CuAsF4 [Cmmm], at 8 GPa by PBEsol (remark: doubtful) → density of states within about 0.2 eV of the Fermi level 0.486 states/eV per atom, spin polarisation near the Fermi level -56.82 %
RuMo2Si6 [No. 164], pressure: 3 GPa by PBEsol → density of states within about 0.2 eV of the Fermi level 0.531 states/eV per atom